Computed values

r²SCAN gives Re2RuOs (No. 187) an average volume per atom of 14.2 Å3/atom.
r2SCAN+rVV10 predicts that Na2InAlGe4 (No. 9) has a G of 33 GPa and a Young's modulus of 81 GPa.
r2SCAN+rVV10 predicts that LiMgP7 (No. 198) has a density of 2.35 g/cc, a signed distance to the hull of all other phases (positive above) of 45 meV per atom and a cohesion energy of 3.49 eV atom⁻¹.
r2SCAN+rVV10 gives the (110) surface of Hg2PoSe (Pmmn) a surface formation energy of 0.04 J/m².
r²SCAN predicts that Ir2Sb5As (C2/m) has a formation energy from the elements of -0.38 eV atom⁻¹.
PBEsol gives LiCuAs (No. 216) a density of 5.44 g/cc and a DOS at the Fermi level of 0.39 per eV per atom.
Boltzmann equation in r2SCAN predicts that TlRh5S8 (P-1) (temperature: 300) has an isotropic average of the lattice thermal conductivity tensor at 300 K (Boltzmann transport, r2SCAN meta-GGA) of 2.04 W m-1 K-1, a 300 K lattice thermal conductivity (LTC) in the lowest-κ direction from r2SCAN Boltzmann transport calculations of 1.03 W m-1 K-1, a r2SCAN Boltzmann-transport lattice thermal conductivity anisotropy (highest/lowest direction) at 300 K of 3.77, a mean relative phonon linewidth at 300 K (BTE, r2SCAN) of 2.04 % and a relative coherence contribution to the lattice thermal conductivity at 300 K (BTE, r2SCAN) of 13.22 %.
r²SCAN gives rock salt MgS (No. 225) a magnetic moment of 0.00 μ_B/atom.